Relaxed structures from a DFT study of Ga on Al's site near the interface of amorphous Al2O3 on amorphous InGa3Zn2O8

They can include metastable forms and reference structures, such as a clean host or a free molecule. Learned potentials proposed many of the starting structures, and made any amorphous part.

A periodic cell (Al51Ga31In10O158Zn20, charge -1, net moment 1 μB), relaxed in r2SCAN:
270
Lattice="11 0 0 0 11 0 0 0 25.3497" pbc="T T T"
Ga 8.36 3.91 0.222
O 7.863 9.376 0.211
O 0.281 9.899 0.268
In 2.5 3.898 0.437
Zn 7.574 0.337 0.72
Zn 3.6 0.673 0.686
O 5.595 7.184 0.712
Ga 9.579 9.088 0.922
Ga 5.53 5.228 0.962
Ga 3.429 7.338 1.003
O 8.941 5.47 1.141
O 5.77 3.19 1.2
O 3.673 5.465 1.151
O 1.506 7.723 1.192
In 10.978 6.185 1.258
O 8.972 2.822 1.596
O 2.98 2.283 1.673
Zn 10.916 2.854 1.697
O 3.287 10.085 1.712
O 0.348 0.973 1.759
Zn 1.429 9.71 1.9
O 8.977 10.556 2.118
O 6.262 0.351 2.169
O 0.789 4.449 2.31
O 9.855 7.797 2.321
Ga 6.026 2.095 2.616
O 5.997 5.506 2.795
Zn 8.289 6.401 2.757
O 3.921 7.809 2.778
O 7.242 8.001 3.074
Ga 10.271 0.37 3.17
Zn 8.707 3.663 3.28
Ga 5.613 7.283 3.337
Ga 3.839 9.848 3.44
Ga 2.812 2.007 3.457
In 7.277 10.014 3.467
O 0.37 9.825 3.598
O 0.934 6.709 3.842
O 4.636 2.535 3.862
O 7.274 2.458 3.924
Zn 4.764 4.573 3.908
Ga 10.697 8.065 3.959
O 2.851 0.331 4.112
Ga 1.257 4.802 4.07
O 9.998 1.887 4.253
O 8.72 5.246 4.289
Zn 2.776 7.13 4.32
O 5.408 9.755 4.386
O 1.743 2.944 4.575
O 3.094 5.212 4.668
O 8.683 10.692 4.895
O 2.945 8.904 5.034
Zn 1.597 10.339 5.132
Ga 8.301 1.531 5.199
O 5.162 7.214 5.163
Ga 5.471 2.447 5.568
O 5.894 4.257 5.614
O 10.031 7.997 5.639
O 0.51 4.705 5.814
Zn 10.698 2.907 5.861
Ga 4.616 8.846 5.973
O 6.641 1.129 6.081
In 7.814 4.996 6.2
Zn 4.808 5.848 6.412
O 8.741 2.877 6.485
In 2.43 3.87 6.538
Zn 10.747 6.329 6.599
O 4.029 2.428 6.736
In 9.127 9.584 6.685
O 0.558 10.291 6.702
O 4.532 10.445 6.989
O 7.088 9.16 7.192
O 0.944 2.463 7.433
Ga 6.314 10.812 7.378
O 9.187 5.746 7.493
O 1.331 7.051 7.489
O 6.323 6.001 7.649
Zn 1.513 0.601 7.748
O 3.646 5.091 7.752
O 4.22 8.041 7.778
Ga 0.854 8.747 7.79
O 8.841 0.264 8.059
Ga 4.435 1.919 8.452
In 8.033 2.229 8.471
O 10.113 8.886 8.504
O 6.121 1.169 8.689
Zn 2.9 6.71 8.698
Ga 3.862 9.781 8.671
In 6.194 7.821 8.767
O 3.139 0.734 8.899
Ga 5.456 4.829 8.949
O 2.036 9.51 8.927
O 7.13 4 9.131
Ga 0.37 2.74 9.209
Zn 8.777 5.136 9.256
O 9.649 3.227 9.524
O 5.489 9.695 9.626
O 0.247 0.875 9.713
O 4.508 3.292 9.67
O 1.628 3.962 9.805
Ga 9.594 10.91 9.761
Ga 9.51 7.91 9.94
O 4.869 6.305 9.961
O 7.787 7.314 9.995
Zn 1.898 0.043 10.364
O 10.08 6.234 10.379
Zn 6.307 0.228 10.553
O 8.21 0.983 10.556
O 2.155 6.94 10.635
Ga 3.088 3.357 10.821
O 9.798 9.473 11.016
In 0.781 5.42 11.159
O 3.002 9.832 11.335
O 2.456 1.772 11.537
In 9.138 2.58 11.633
Zn 7.846 6.295 11.741
Ga 4.432 6.384 11.755
Ga 2.216 8.315 11.898
O 5.325 1.018 12.046
O 10.997 3.535 11.982
O 3.522 4.691 12.046
O 8.228 4.448 12.158
O 6.085 6.905 12.412
Zn 3.669 0.202 12.52
O 10.297 1.109 12.833
Ga 1.077 1.584 12.804
Ga 9.864 9.101 12.859
O 3.509 7.488 12.988
O 8.527 7.808 13.012
O 0.66 8.349 13.002
O 0.613 5.659 13.293
Ga 6.184 1.841 13.401
O 1.97 0.098 13.516
Ga 6.755 8.238 13.54
O 8.029 2.105 13.639
O 5.981 3.651 13.662
Al 0.06 4.062 13.694
Zn 4.116 4.141 13.762
Al 7.82 4.053 13.83
O 6.596 10.036 13.778
O 1.297 2.869 14.08
Al 0.745 7.078 14.269
O 9.742 10.045 14.434
Ga 9.46 0.952 14.582
O 9.552 4.031 14.609
O 7.461 5.56 14.774
Al 3.771 7.511 14.82
O 4.226 5.708 15.02
O 5.535 1.352 15.124
O 5.794 7.618 15.098
O 3.391 9.314 15.096
Al 2.038 10.5 15.144
O 2.124 6.8 15.271
Al 6.511 10.84 15.316
O 10.418 7.362 15.359
O 3.32 3.434 15.507
Al 5.884 5.793 15.648
Ga 8.811 6.501 15.679
Al 1.49 2.524 15.848
O 8.102 0.362 15.923
O 10.572 1.904 15.901
Al 2.584 5.136 15.886
O 2.346 0.976 16.048
Al 9.989 9.051 15.963
O 0.89 4.291 16.129
O 8.294 8.293 16.087
O 0.715 9.708 16.058
Al 4.823 2.693 16.165
Al 9.876 3.562 16.401
O 5.848 4.124 16.497
O 5.776 9.815 16.52
Al 6.628 8.226 16.744
Al 4.11 9.379 16.734
O 8.154 2.861 16.956
O 9.041 5.155 16.954
O 4.119 7.667 17.016
O 6.731 6.384 17.186
Al 7.373 4.407 17.373
Al 8.055 1.205 17.486
O 2.723 5.324 17.629
O 4.4 1.951 17.669
O 2.966 10.214 17.659
O 1.636 2.539 17.814
Al 1.216 9.639 17.784
Al 2.774 1.039 17.93
O 10.276 9.128 18.112
O 10.39 3.462 18.224
Al 1.261 4.357 18.228
Al 2.961 6.996 18.158
O 1.493 7.969 18.228
O 6.626 0.617 18.338
O 9.453 0.82 18.5
O 6.934 8.549 18.471
O 0.983 0.212 18.609
Al 0.019 1.812 18.565
O 0.203 5.748 18.561
Al 7.335 6.842 18.933
Al 10.841 7.445 18.945
Al 9.557 5.066 18.955
O 7.591 4.784 19.091
O 9.08 6.875 19.087
Al 5.229 1.561 19.218
Al 6.47 10.069 19.395
Al 9.551 10.251 19.357
O 3.495 0.944 19.681
O 4.817 9.361 19.662
O 3.548 6.827 19.793
O 1.945 4.267 20.035
O 6.055 2.916 20.131
O 6.046 6.45 20.093
O 8.055 10.082 20.237
O 0.55 1.895 20.281
Al 1.074 0.152 20.496
Al 6.229 4.707 20.523
O 5.812 0.469 20.631
O 2.193 9.744 20.592
O 9.873 4.711 20.678
O 0.281 7.5 20.668
Al 4.995 7.838 20.652
Al 3.869 10.476 20.686
Al 3.015 5.493 20.794
O 10.529 10.322 20.789
Al 1.393 3.061 21.226
O 4.445 4.602 21.37
Al 6.656 1.827 21.488
Al 0.134 5.833 21.536
Al 1.821 8.151 21.535
O 6.343 8.586 21.623
O 1.894 6.253 21.925
O 3.681 8.221 21.897
Al 7.699 9.576 21.903
O 8.336 2.35 21.973
O 7.268 4.885 22.03
Al 8.955 4.222 22.144
O 2.764 2.459 22.243
O 1.103 0.389 22.292
O 0.504 3.996 22.397
O 4.004 10.943 22.488
Al 10.715 10.174 22.607
Al 4.204 3.408 22.661
O 9.184 9.058 22.731
O 5.7 2.476 22.842
O 9.862 6.043 22.765
O 7.191 0.105 22.858
O 0.902 8.818 23.038
Al 2.571 0.839 23.052
Al 6.647 5.77 23.446
O 5.072 6.385 23.411
Al 8.526 1.367 23.466
Al 4.287 7.909 23.493
Al 5.461 10.806 23.534
Al 9.319 7.474 23.559
O 10.025 0.482 23.88
O 9.32 3.772 23.936
O 7.648 7.112 24.047
Al 0.086 3.976 24.073
O 5.453 9.146 24.153
O 4.089 3.497 24.421
O 2.955 8.012 24.639
O 2.157 0.57 24.707
Al 5.75 2.608 24.767
O 6.685 4.58 24.823
Al 1.127 8.384 24.786
O 5.163 0.877 24.897
O 7.576 1.925 24.864
O 0.963 5.178 24.998
O 10.338 7.703 24.993
O 0.552 2.602 25.084
Al 6.649 8.2 25.076
Al 0.445 0.756 25.237

A periodic cell (Al51Ga31In10O158Zn20), relaxed in r2SCAN:
270
Lattice="11 0 0 0 11 0 0 0 25.3497" pbc="T T T"
Ga 8.355 3.904 0.229
O 7.857 9.374 0.223
O 0.272 9.902 0.278
In 2.503 3.9 0.433
Zn 7.554 0.328 0.714
Zn 3.593 0.674 0.678
O 5.606 7.194 0.745
Ga 9.575 9.086 0.925
Ga 5.532 5.234 0.96
Ga 3.421 7.339 1.003
O 5.777 3.188 1.207
O 3.673 5.467 1.156
O 8.936 5.461 1.162
In 10.969 6.186 1.247
O 1.5 7.723 1.193
O 8.965 2.819 1.613
O 2.978 2.286 1.673
Zn 10.911 2.863 1.693
O 3.28 10.098 1.721
O 0.346 0.982 1.759
Zn 1.429 9.703 1.897
O 8.97 10.55 2.135
O 6.262 0.347 2.18
O 0.774 4.458 2.321
O 9.852 7.793 2.324
Ga 6.026 2.091 2.618
O 5.994 5.502 2.801
Zn 8.289 6.399 2.773
O 3.909 7.815 2.781
O 7.246 7.991 3.117
Ga 10.275 0.373 3.158
Zn 8.679 3.672 3.279
Ga 5.604 7.283 3.322
Ga 3.834 9.853 3.446
Ga 2.81 2.006 3.454
In 7.274 10.008 3.473
O 0.366 9.826 3.595
O 7.265 2.448 3.944
O 4.635 2.536 3.863
Zn 4.76 4.571 3.905
O 0.937 6.712 3.869
Ga 10.697 8.067 3.958
O 2.848 0.337 4.124
Ga 1.252 4.806 4.074
O 9.998 1.857 4.275
O 8.711 5.234 4.311
Zn 2.781 7.131 4.332
O 5.402 9.762 4.392
O 1.74 2.94 4.576
O 3.092 5.202 4.674
O 8.654 10.677 4.926
O 2.933 8.911 5.04
Zn 1.585 10.346 5.126
Ga 8.303 1.518 5.21
O 5.132 7.217 5.155
Ga 5.483 2.446 5.56
O 5.895 4.258 5.621
O 10.022 7.994 5.634
O 0.511 4.692 5.822
Zn 10.703 2.897 5.857
Ga 4.604 8.85 5.973
O 6.644 1.137 6.11
In 7.805 4.982 6.22
Zn 4.795 5.854 6.406
O 8.754 2.856 6.501
In 2.435 3.858 6.524
Zn 10.74 6.324 6.588
O 4.04 2.433 6.731
In 9.121 9.572 6.695
O 0.53 10.291 6.683
O 4.527 10.444 6.99
O 7.085 9.161 7.201
O 0.956 2.447 7.435
O 1.346 7.046 7.444
Ga 6.303 10.807 7.391
O 9.19 5.731 7.494
O 6.307 6.013 7.643
O 3.635 5.087 7.744
Zn 1.499 0.57 7.761
O 4.207 8.044 7.791
Ga 0.851 8.732 7.754
O 8.85 0.247 8.089
Ga 4.437 1.923 8.446
In 8.039 2.216 8.484
O 10.116 8.826 8.465
O 6.121 1.173 8.695
Zn 2.878 6.697 8.7
Ga 3.853 9.785 8.675
In 6.179 7.823 8.771
O 3.144 0.74 8.889
Ga 5.446 4.831 8.937
O 2.013 9.549 8.874
O 7.126 3.999 9.068
Ga 0.374 2.739 9.202
Zn 8.772 5.13 9.261
O 9.657 3.227 9.533
O 5.495 9.711 9.611
O 0.246 0.878 9.71
O 4.501 3.298 9.658
O 1.611 3.962 9.817
Ga 9.585 10.941 9.798
Ga 9.505 7.904 9.92
O 4.861 6.298 9.961
O 7.779 7.323 9.98
Zn 1.908 0.053 10.359
O 10.052 6.228 10.394
Zn 6.301 0.242 10.555
O 8.206 1.018 10.563
O 2.089 6.931 10.597
Ga 3.082 3.356 10.816
O 9.792 9.477 10.986
In 0.744 5.397 11.196
O 3.012 9.806 11.283
O 2.454 1.754 11.495
In 9.17 2.605 11.665
Zn 7.867 6.309 11.738
Ga 4.461 6.365 11.765
Ga 2.21 8.296 11.861
O 5.316 1.014 12.043
O 3.535 4.682 12.037
O 0.006 3.547 12.069
O 8.193 4.448 12.123
O 6.101 6.914 12.404
Zn 3.673 0.165 12.505
O 10.295 1.062 12.788
Ga 1.069 1.557 12.764
Ga 9.871 9.118 12.843
O 3.508 7.485 12.954
O 8.533 7.829 12.986
O 0.655 8.356 12.969
O 0.653 5.671 13.3
Ga 6.187 1.838 13.395
O 1.973 0.06 13.476
Ga 6.764 8.246 13.538
O 8.034 2.1 13.614
O 5.981 3.647 13.651
Zn 4.111 4.122 13.761
Al 7.82 4.066 13.809
O 6.594 10.044 13.768
Al 0.163 4.079 13.851
O 1.385 2.795 14.028
Al 0.75 7.103 14.258
O 9.739 10.049 14.422
Ga 9.458 0.953 14.56
O 9.533 4.029 14.585
O 7.456 5.574 14.753
Al 3.776 7.521 14.793
O 4.218 5.714 14.993
O 5.537 1.356 15.117
O 5.789 7.625 15.085
O 3.408 9.321 15.08
Al 2.045 10.498 15.12
O 2.131 6.841 15.262
O 10.416 7.371 15.34
Al 6.508 10.842 15.311
O 3.325 3.443 15.51
Al 5.877 5.8 15.633
Ga 8.811 6.506 15.662
Al 1.527 2.527 15.804
O 0.856 4.316 15.842
Al 2.559 5.155 15.842
O 8.101 0.371 15.912
O 10.574 1.915 15.863
O 2.355 0.97 16.032
Al 9.988 9.057 15.954
O 0.721 9.709 16.036
O 8.291 8.298 16.071
Al 4.829 2.7 16.158
Al 9.849 3.561 16.37
O 5.848 4.134 16.483
O 5.777 9.816 16.516
Al 6.63 8.228 16.737
Al 4.112 9.372 16.726
O 9.042 5.164 16.94
O 8.15 2.87 16.952
O 4.118 7.659 17.013
O 6.73 6.388 17.174
Al 7.369 4.422 17.364
Al 8.051 1.211 17.475
O 2.656 5.318 17.591
O 4.401 1.959 17.661
O 2.973 10.215 17.65
O 1.64 2.59 17.755
Al 1.221 9.648 17.764
Al 2.777 1.044 17.907
Al 2.945 6.99 18.14
O 10.276 9.145 18.096
O 10.415 3.483 18.183
O 1.486 7.977 18.217
O 6.625 0.626 18.333
Al 1.286 4.353 18.337
O 9.457 0.833 18.482
Al 0.021 1.821 18.527
O 6.936 8.554 18.465
O 0.999 0.238 18.575
O 0.215 5.748 18.579
Al 9.556 5.076 18.941
Al 7.337 6.848 18.925
Al 10.842 7.457 18.938
O 7.595 4.794 19.084
O 9.085 6.884 19.067
Al 5.228 1.574 19.212
Al 9.546 10.264 19.344
Al 6.469 10.077 19.383
O 3.487 0.96 19.669
O 4.816 9.368 19.657
O 3.543 6.812 19.772
O 6.052 2.928 20.132
O 1.973 4.258 20.065
O 6.048 6.457 20.089
O 0.565 1.917 20.242
O 8.052 10.093 20.23
Al 1.083 0.17 20.472
Al 6.234 4.717 20.525
O 5.802 0.479 20.626
Al 4.994 7.845 20.639
O 2.199 9.759 20.589
O 9.872 4.718 20.666
O 0.275 7.519 20.663
Al 3.876 10.496 20.675
Al 3.026 5.51 20.82
O 10.536 10.34 20.768
Al 1.391 3.048 21.247
O 4.454 4.618 21.392
Al 6.654 1.834 21.486
Al 0.122 5.851 21.525
Al 1.816 8.165 21.529
O 6.337 8.591 21.623
O 1.877 6.259 21.924
O 3.676 8.198 21.888
Al 7.695 9.58 21.895
O 8.336 2.355 21.976
O 7.271 4.891 22.032
Al 8.961 4.227 22.144
O 1.098 0.42 22.271
O 2.769 2.463 22.256
O 0.484 3.986 22.397
O 4.002 10.94 22.486
Al 10.715 10.191 22.588
Al 4.21 3.411 22.669
O 9.186 9.067 22.718
O 5.703 2.476 22.848
O 9.856 6.05 22.758
O 7.188 0.107 22.856
Al 2.568 0.836 23.047
O 0.904 8.84 23.035
Al 6.65 5.772 23.45
Al 8.523 1.365 23.465
O 5.074 6.391 23.452
Al 4.283 7.912 23.49
Al 5.459 10.806 23.532
Al 9.316 7.484 23.55
O 10.027 0.486 23.875
O 9.315 3.785 23.946
Al 0.082 3.975 24.076
O 7.649 7.117 24.051
O 5.448 9.147 24.156
O 4.095 3.497 24.431
O 2.951 8.019 24.641
O 2.149 0.561 24.701
Al 5.753 2.606 24.771
O 6.686 4.583 24.832
Al 1.123 8.394 24.781
O 5.168 0.873 24.903
O 7.58 1.923 24.87
O 0.963 5.176 25
O 10.335 7.706 24.989
O 0.55 2.604 25.09
Al 6.642 8.198 25.076
Al 0.439 0.757 25.234

A periodic cell (Al51Ga31In10O158Zn20), relaxed in HSE06:
270
Lattice="11 0 0 0 11 0 0 0 25.3497" pbc="T T T"
Ga 8.367 3.941 0.222
O 7.861 9.361 0.218
O 0.27 9.899 0.272
In 2.525 3.897 0.403
Zn 7.528 0.303 0.699
Zn 3.582 0.681 0.67
O 5.606 7.193 0.704
Ga 5.536 5.24 0.945
Ga 9.576 9.081 0.922
Ga 3.436 7.335 0.978
O 3.68 5.466 1.114
O 8.943 5.493 1.145
O 5.783 3.184 1.196
In 10.973 6.19 1.232
O 1.508 7.715 1.169
O 8.976 2.861 1.597
O 0.332 0.992 1.732
O 2.963 2.304 1.67
Zn 10.925 2.879 1.655
O 3.273 10.122 1.742
Zn 1.431 9.691 1.884
O 8.972 10.538 2.14
O 6.276 0.352 2.194
O 0.736 4.482 2.337
O 9.87 7.798 2.322
Ga 6.041 2.098 2.614
O 3.924 7.817 2.748
O 5.981 5.517 2.78
Zn 8.298 6.411 2.771
Ga 10.28 0.384 3.131
O 7.242 8.001 3.1
Zn 8.68 3.668 3.282
Ga 5.605 7.294 3.317
Ga 2.822 2.022 3.455
Ga 3.841 9.88 3.453
In 7.281 10.007 3.473
O 0.367 9.841 3.587
O 7.275 2.443 3.94
O 4.649 2.545 3.855
Zn 4.771 4.582 3.908
O 0.941 6.734 3.885
Ga 10.702 8.084 3.959
O 2.861 0.36 4.136
Ga 1.254 4.824 4.073
O 9.996 1.834 4.283
O 8.683 5.236 4.308
Zn 2.796 7.138 4.291
O 5.411 9.747 4.382
O 1.754 2.959 4.571
O 3.094 5.212 4.659
O 2.947 8.919 5.01
O 8.616 10.669 4.953
O 5.124 7.212 5.143
Zn 1.591 10.34 5.115
Ga 8.297 1.512 5.214
Ga 5.473 2.454 5.561
O 5.898 4.26 5.621
O 10.021 8.022 5.631
O 0.514 4.699 5.814
Zn 10.691 2.911 5.867
Ga 4.601 8.842 5.961
O 6.631 1.151 6.111
In 7.8 4.972 6.212
Zn 4.796 5.862 6.421
O 8.746 2.847 6.503
In 2.432 3.865 6.511
Zn 10.739 6.338 6.586
O 4.039 2.446 6.734
In 9.11 9.572 6.71
O 0.575 10.296 6.701
O 4.531 10.431 6.98
O 7.09 9.174 7.232
O 0.955 2.478 7.449
Ga 6.297 10.813 7.379
O 9.182 5.715 7.47
O 1.32 7.066 7.473
O 3.611 5.088 7.733
O 6.302 6.008 7.657
Zn 1.488 0.602 7.772
O 4.216 8.038 7.774
Ga 0.852 8.755 7.786
O 8.862 0.256 8.099
Ga 4.435 1.923 8.444
In 8.043 2.212 8.497
O 10.11 8.838 8.475
O 6.119 1.167 8.693
Zn 2.86 6.692 8.703
Ga 3.858 9.775 8.656
In 6.173 7.821 8.777
O 3.147 0.731 8.873
O 2.037 9.518 8.914
Ga 5.45 4.831 8.951
O 7.124 3.988 9.061
Ga 0.374 2.745 9.22
Zn 8.78 5.128 9.243
O 9.656 3.221 9.542
O 4.483 3.3 9.649
O 5.479 9.702 9.614
O 0.261 0.877 9.702
Ga 9.594 10.952 9.807
O 1.6 3.959 9.862
Ga 9.491 7.911 9.926
O 4.862 6.294 9.97
O 7.774 7.312 9.976
Zn 1.939 0.053 10.363
O 10.054 6.238 10.385
Zn 6.294 0.244 10.558
O 8.218 1.026 10.571
O 2.099 6.905 10.634
Ga 3.082 3.354 10.834
O 9.779 9.478 10.994
In 0.719 5.402 11.214
O 2.994 9.798 11.333
O 2.451 1.751 11.512
In 9.17 2.609 11.683
Zn 7.845 6.309 11.754
Ga 4.449 6.361 11.773
Ga 2.21 8.279 11.887
O 3.575 4.662 12.05
O 5.332 0.999 12.072
O 10.983 3.566 12.084
O 8.182 4.441 12.143
O 6.085 6.923 12.414
Zn 3.689 0.138 12.538
O 10.311 1.077 12.807
Ga 1.089 1.541 12.801
Ga 9.866 9.102 12.85
O 3.503 7.467 12.981
O 8.514 7.836 12.988
O 0.645 8.338 12.979
O 0.655 5.662 13.314
Ga 6.202 1.821 13.424
O 1.991 0.064 13.522
O 8.045 2.089 13.624
Ga 6.752 8.243 13.556
O 5.996 3.626 13.691
Zn 4.136 4.126 13.782
Al 7.823 4.059 13.829
O 6.582 10.035 13.802
Al 0.154 4.072 13.859
O 1.381 2.802 14.043
Al 0.751 7.09 14.271
O 9.738 10.046 14.422
Ga 9.461 0.952 14.569
O 9.532 4.026 14.605
O 7.46 5.566 14.777
Al 3.772 7.507 14.825
O 4.223 5.707 15.02
O 5.543 1.346 15.141
O 5.796 7.614 15.108
O 3.41 9.308 15.101
Al 2.054 10.49 15.159
O 2.127 6.822 15.277
O 10.406 7.365 15.335
Al 6.509 10.831 15.342
O 3.33 3.437 15.523
Al 5.882 5.793 15.655
Ga 8.809 6.498 15.689
Al 1.522 2.526 15.819
O 8.103 0.367 15.924
O 10.573 1.913 15.87
O 0.858 4.306 15.869
Al 2.561 5.141 15.859
Al 9.989 9.05 15.943
O 0.714 9.701 16.05
O 2.349 0.973 16.053
O 8.3 8.292 16.093
Al 4.832 2.694 16.176
Al 9.853 3.552 16.385
O 5.852 4.128 16.506
O 5.778 9.799 16.54
Al 4.113 9.355 16.748
Al 6.638 8.219 16.755
O 8.157 2.865 16.969
O 9.046 5.155 16.958
O 4.106 7.642 17.016
O 6.739 6.38 17.189
Al 7.376 4.413 17.376
Al 8.056 1.205 17.486
O 2.652 5.308 17.605
O 2.958 10.206 17.642
O 4.403 1.947 17.674
O 1.639 2.582 17.769
Al 1.21 9.637 17.777
Al 2.777 1.036 17.916
Al 2.936 6.978 18.146
O 10.287 9.137 18.118
O 10.422 3.48 18.195
O 1.485 7.968 18.231
O 6.633 0.615 18.344
Al 1.278 4.346 18.34
O 9.468 0.831 18.483
Al 0.029 1.817 18.534
O 6.932 8.534 18.485
O 0.999 0.231 18.585
O 0.214 5.744 18.592
Al 9.558 5.072 18.95
Al 7.339 6.832 18.94
Al 10.841 7.451 18.952
O 7.595 4.788 19.094
O 9.086 6.873 19.077
Al 5.234 1.553 19.218
Al 9.561 10.268 19.346
Al 6.471 10.059 19.405
O 4.805 9.364 19.637
O 3.492 0.942 19.672
O 3.552 6.801 19.77
O 6.055 2.913 20.138
O 1.974 4.258 20.068
O 6.051 6.444 20.102
O 0.574 1.912 20.248
O 8.067 10.1 20.223
Al 1.086 0.166 20.476
Al 6.234 4.702 20.529
O 5.808 0.466 20.631
Al 4.997 7.842 20.623
O 2.192 9.751 20.591
O 9.873 4.71 20.674
O 0.275 7.507 20.672
Al 3.869 10.474 20.673
Al 3.032 5.503 20.819
O 10.54 10.341 20.773
Al 1.399 3.046 21.245
O 4.454 4.601 21.391
Al 6.665 1.82 21.485
Al 0.131 5.838 21.526
Al 1.815 8.158 21.526
O 6.342 8.621 21.573
O 1.888 6.26 21.919
O 3.681 8.207 21.873
Al 7.705 9.587 21.883
O 8.34 2.354 21.977
O 7.272 4.881 22.035
Al 8.96 4.224 22.144
O 1.099 0.413 22.271
O 2.771 2.455 22.255
O 0.5 3.992 22.392
O 4.001 10.938 22.479
Al 10.719 10.187 22.586
Al 4.221 3.387 22.658
O 9.189 9.066 22.711
O 7.197 0.109 22.845
O 5.708 2.45 22.846
O 9.868 6.043 22.761
Al 2.568 0.828 23.04
O 0.903 8.836 23.032
Al 6.652 5.775 23.44
O 5.086 6.409 23.418
Al 8.527 1.368 23.463
Al 9.328 7.483 23.538
Al 4.29 7.925 23.474
Al 5.465 10.817 23.51
O 10.028 0.483 23.867
O 9.321 3.781 23.941
O 7.657 7.12 24.023
Al 0.087 3.973 24.064
O 5.465 9.154 24.125
O 4.109 3.483 24.416
O 2.962 8.033 24.63
O 2.148 0.556 24.691
Al 5.764 2.589 24.768
O 6.694 4.596 24.83
Al 1.126 8.397 24.774
O 5.17 0.861 24.9
O 7.581 1.908 24.866
O 0.968 5.153 25.009
O 10.34 7.709 24.981
Al 6.648 8.196 25.048
O 0.559 2.598 25.065
Al 0.437 0.755 25.217
